Q: What does r2SCAN shifted to the HSE06 gap give for orthorhombic Sc2SeS2 [Immm, no. 71]?
A: The refractive index at long wavelengths is 2.66, the electronic permittivity is 7.09, the refractive index at 589 nm is 2.96, the birefringence at long wavelengths is 0.183, the birefringence at 589 nm is 0.277 and the onset of direct absorption at 1 per μm is 2.60 eV.

Q: What does r2SCAN+rVV10 shifted to the HSE06 gap give for monoclinic LiTeO2Br [P2_1/m, no. 11]?
A: The refractive index at long wavelengths is 2.18, the electronic permittivity is 4.75, the refractive index at 589 nm is 2.28, the birefringence at long wavelengths is 0.225, the birefringence at 589 nm is 0.277 and the Abbe number is 16.

Task: estimate the r2SCAN+rVV10 shifted to the HSE06 gap result for rhombohedral Ba2AuAs [R3m, no. 160].
Answer: refractive index at long wavelengths 3.13, electronic permittivity 9.81, refractive index at 589 nm 3.80, birefringence at long wavelengths 0.299, birefringence at 589 nm 1.620 and onset of direct absorption at 1 per μm 1.21 eV

Task: estimate the r2SCAN+U+rVV10 shifted to the HSE06 gap result for triclinic CoSb2O3Br2 [P-1, no. 2].
Answer: refractive index at long wavelengths 2.18, electronic permittivity 4.76, refractive index at 589 nm 2.28, birefringence at long wavelengths 0.227, birefringence at 589 nm 0.290 and Abbe number 16

Q: What does r2SCAN+rVV10 shifted to the HSE06 gap give for WMoTe3Se [P-6m2]?
A: The refractive index at long wavelengths is 3.82, the electronic permittivity is 14.6, the refractive index at 589 nm is 4.57, the birefringence at long wavelengths is 0.788, the birefringence at 589 nm is 1.111 and the onset of direct absorption at 1 per μm is 1.40 eV.

Task: estimate the r2SCAN+rVV10 shifted to the HSE06 gap result for C11H14BrKN4O2Pt [C2/m].
Answer: refractive index at long wavelengths 1.77, electronic permittivity 3.14, refractive index at 589 nm 1.82, birefringence at long wavelengths 0.228, birefringence at 589 nm 0.256 and Abbe number 24

Task: estimate the r2SCAN shifted to the HSE06 gap result for monoclinic Cs2ReO2F4 [C2/m, no. 12].
Answer: refractive index at long wavelengths 1.72, electronic permittivity 2.94, refractive index at 589 nm 1.75, birefringence at long wavelengths 0.363, birefringence at 589 nm 0.406 and Abbe number 32

Q: What does r2SCAN+U shifted to the HSE06 gap give for monoclinic BaVF5 [C2/c, no. 15]?
A: The refractive index at long wavelengths is 1.46, the electronic permittivity is 2.13, the refractive index at 589 nm is 1.47, the birefringence at long wavelengths is 0.052, the birefringence at 589 nm is 0.055 and the Abbe number is 71.

Task: estimate the r2SCAN shifted to the HSE06 gap result for orthorhombic Na5CuO2(CO3) [Pmm2, no. 25].
Answer: refractive index at long wavelengths 1.61, electronic permittivity 2.59, refractive index at 589 nm 1.65, birefringence at long wavelengths 0.098, birefringence at 589 nm 0.103 and Abbe number 21

Task: estimate the r2SCAN shifted to the HSE06 gap result for monoclinic K3InF7 [Cm, no. 8].
Answer: refractive index at long wavelengths 1.44, electronic permittivity 2.08, refractive index at 589 nm 1.46, birefringence at long wavelengths 0.126, birefringence at 589 nm 0.156 and Abbe number 22

Q: What does r2SCAN shifted to the HSE06 gap + SOC give for triclinic LiPbP3O9 [P-1, no. 2]?
A: The refractive index at long wavelengths is 1.72, the electronic permittivity is 2.95, the refractive index at 589 nm is 1.74, the birefringence at long wavelengths is 0.043, the birefringence at 589 nm is 0.045 and the Abbe number is 46.

Task: estimate the r2SCAN+rVV10 shifted to the HSE06 gap result for trigonal Sr2CaAs2 [P-3m1, no. 164].
Answer: refractive index at long wavelengths 2.84, electronic permittivity 8.07, refractive index at 589 nm 3.63, birefringence at long wavelengths 0.086, birefringence at 589 nm 0.523 and onset of direct absorption at 1 per μm 1.73 eV

Q: What does r2SCAN shifted to the HSE06 gap give for LiTbO2 [Pnma]?
A: The refractive index at long wavelengths is 1.84, the electronic permittivity is 3.40, the refractive index at 589 nm is 1.87, the birefringence at long wavelengths is 0.069, the birefringence at 589 nm is 0.074 and the Abbe number is 45.

Q: What does r2SCAN shifted to the HSE06 gap give for orthorhombic Ga2S3 [Imm2, no. 44]?
A: The refractive index at long wavelengths is 2.34, the electronic permittivity is 5.48, the refractive index at 589 nm is 2.45, the birefringence at long wavelengths is 0.053, the birefringence at 589 nm is 0.053 and the onset of direct absorption at 1 per μm is 2.99 eV.
Measurements on Ga2S3 (β, monoclinic, Cc) find a size of the birefringence of 0.0239 (single crystal). Measurements on Ga2S3 (γ, F-43m) find an electronic permittivity of 5.8 (298 K, infrared reflectivity).

Q: What does r2SCAN shifted to the HSE06 gap give for monoclinic KLuP2O7 [P2_1/c, no. 14]?
A: The refractive index at long wavelengths is 1.57, the electronic permittivity is 2.47, the refractive index at 589 nm is 1.58, the birefringence at long wavelengths is 0.015, the birefringence at 589 nm is 0.017 and the Abbe number is 75.

Q: What does r2SCAN+rVV10 shifted to the HSE06 gap give for monoclinic (ClF2)(BF4) [P2_1/c, no. 14]?
A: The refractive index at long wavelengths is 1.50, the electronic permittivity is 2.26, the refractive index at 589 nm is 1.52, the birefringence at long wavelengths is 0.179, the birefringence at 589 nm is 0.191 and the Abbe number is 47.

Task: estimate the r2SCAN shifted to the HSE06 gap result for K2Ba2NpO6 [C2/m].
Answer: refractive index at long wavelengths 1.76, electronic permittivity 3.10, refractive index at 589 nm 1.79, birefringence at long wavelengths 0.100, birefringence at 589 nm 0.109 and Abbe number 35

Task: estimate the r2SCAN shifted to the HSE06 gap result for Y4O4Se3 [Amm2].
Answer: refractive index at long wavelengths 2.71, electronic permittivity 7.32, refractive index at 589 nm 3.42, birefringence at long wavelengths 1.237, birefringence at 589 nm 2.647 and onset of direct absorption at 1 per μm 2.30 eV

Q: What does r2SCAN shifted to the HSE06 gap give for monoclinic CsLi2(OH)3 [P2_1/m, no. 11]?
A: The refractive index at long wavelengths is 1.59, the electronic permittivity is 2.51, the refractive index at 589 nm is 1.60, the birefringence at long wavelengths is 0.020, the birefringence at 589 nm is 0.020 and the Abbe number is 57.

Q: What does r2SCAN shifted to the HSE06 gap give for triclinic NaGaSn2F8 [P-1, no. 2]?
A: The refractive index at long wavelengths is 1.68, the electronic permittivity is 2.81, the refractive index at 589 nm is 1.72, the birefringence at long wavelengths is 0.164, the birefringence at 589 nm is 0.209 and the Abbe number is 21.

Task: estimate the r2SCAN shifted to the HSE06 gap result for tetragonal SrZn2P2 [I4/mmm, no. 139].
Answer: refractive index at long wavelengths 3.15, electronic permittivity 9.91, refractive index at 589 nm 3.51, birefringence at long wavelengths 0.068, birefringence at 589 nm 0.295 and onset of direct absorption at 1 per μm 1.54 eV

Task: estimate the r2SCAN+rVV10 shifted to the HSE06 gap result for UHICl [R3m].
Answer: refractive index at long wavelengths 2.22, electronic permittivity 4.92, refractive index at 589 nm 2.40, birefringence at long wavelengths 0.168, birefringence at 589 nm 0.335 and onset of direct absorption at 1 per μm 2.32 eV

Task: estimate the r2SCAN shifted to the HSE06 gap result for orthorhombic K3Ag2O4 [Cmcm, no. 63].
Answer: refractive index at long wavelengths 2.06, electronic permittivity 4.23, refractive index at 589 nm 3.39, birefringence at long wavelengths 0.576, birefringence at 589 nm 2.882 and onset of direct absorption at 1 per μm 2.10 eV

Q: What does r2SCAN shifted to the HSE06 gap give for trigonal Tl3BiPa2O9 [P-3m1, no. 164]?
A: The refractive index at long wavelengths is 2.41, the electronic permittivity is 5.80, the refractive index at 589 nm is 2.71, the birefringence at long wavelengths is 0.009, the birefringence at 589 nm is 0.040 and the onset of direct absorption at 1 per μm is 2.12 eV.

Q: What does r2SCAN shifted to the HSE06 gap give for trigonal NaTlGeF6 [P312, no. 149]?
A: The refractive index at long wavelengths is 1.49, the electronic permittivity is 2.21, the refractive index at 589 nm is 1.50, the birefringence at long wavelengths is 0.002, the birefringence at 589 nm is 0.002 and the Abbe number is 46.

Task: estimate the r2SCAN+rVV10 shifted to the HSE06 gap result for triclinic C4H8AsOPS2 [P-1, no. 2].
Answer: refractive index at long wavelengths 1.95, electronic permittivity 3.80, refractive index at 589 nm 2.00, birefringence at long wavelengths 0.102, birefringence at 589 nm 0.124 and Abbe number 26

Q: What does r2SCAN+rVV10 shifted to the HSE06 gap give for orthorhombic VTc2O9 [Cmc2_1, no. 36]?
A: The refractive index at long wavelengths is 2.33, the electronic permittivity is 5.43, the refractive index at 589 nm is 3.05, the birefringence at long wavelengths is 0.298, the birefringence at 589 nm is 1.688 and the onset of direct absorption at 1 per μm is 2.16 eV.

Task: estimate the r2SCAN+rVV10 shifted to the HSE06 gap result for cubic Cs4PbGe3Cl12 [Im-3m, no. 229].
Answer: refractive index at long wavelengths 2.21, electronic permittivity 4.89, refractive index at 589 nm 2.47, onset of direct absorption at 1 per μm 1.63 eV, theoretical onset above band gap 0.02 eV and onset of direct absorption at 10 per μm 2.57 eV

Task: estimate the r2SCAN shifted to the HSE06 gap result for La(SeO4)Cl [C2/m].
Answer: refractive index at long wavelengths 1.77, electronic permittivity 3.12, refractive index at 589 nm 1.79, birefringence at long wavelengths 0.108, birefringence at 589 nm 0.117 and Abbe number 43

Task: estimate the r2SCAN+rVV10 shifted to the HSE06 gap result for trigonal Ba3Se2S [P-3m1, no. 164].
Answer: refractive index at long wavelengths 2.16, electronic permittivity 4.67, refractive index at 589 nm 2.28, birefringence at long wavelengths 0.002, birefringence at 589 nm 0.002 and Abbe number 12

Q: What does r2SCAN+rVV10 shifted to the HSE06 gap give for rhombohedral K3AgU3S8 [R-3m, no. 166]?
A: The refractive index at long wavelengths is 2.39, the electronic permittivity is 5.69, the refractive index at 589 nm is 3.04, the birefringence at long wavelengths is 0.466, the birefringence at 589 nm is 1.255 and the onset of direct absorption at 1 per μm is 2.18 eV.

Q: What does r2SCAN+rVV10 shifted to the HSE06 gap give for trigonal Ba3Mg2Cu2Sb4 [P-3m1, no. 164]?
A: The refractive index at long wavelengths is 3.25, the electronic permittivity is 10.6, the refractive index at 589 nm is 4.31, the birefringence at long wavelengths is 0.298, the birefringence at 589 nm is 0.176 and the onset of direct absorption at 1 per μm is 1.38 eV.